Calculated properties

B1 Cl2 Cs1 O3 Zn2 (space group R32) by r2SCAN -> calculated energy gap 4.39 eV
ScHfZr2 (space group Pnma), (001) surface, 12.8 Å film by HSE06 -> calculated energy gap 0.00 eV
O3 Sn2 Zn1 (space group Pmn2_1) by HSE12 -> calculated energy gap 1.89 eV
Se2 Sr1 (space group C2/c) by HSE06 -> calculated energy gap 1.49 eV
Sc4GaN5 (space group Immm), (010) surface, 4.5 Å film by SCAN+rVV10 -> calculated energy gap 1.38 eV
ZrSe2Br2 (space group P-1), sheet, 2 layers by LDA -> calculated energy gap 1.23 eV
Al3 Sc5(100) surface (space group I4/mmm), d_slab = 6.5 Å by HSE06 -> calculated energy gap 0.00 eV
S2 Se2 Sn1 Zr1 (space group C2/m) by HSE06+D3 -> calculated energy gap 0.57 eV
Pd3AuSb8 (space group R-3), (0001) surface, 3.8 Å film by r2SCAN -> calculated energy gap 0.00 eV
Ca1 In1 Pt2(10-10) surface (space group P6_3/mmc), d_slab = 11.8 Å by mBEEF -> calculated energy gap 0.00 eV
Mo1 Ni5(10-10) surface (space group P-62m), d_slab = 7.5 Å by HSE06 -> calculated energy gap 0.00 eV
Mo1 Re1 S6 Ta1 (space group Cm) by HSE06+D3 -> calculated energy gap 1.15 eV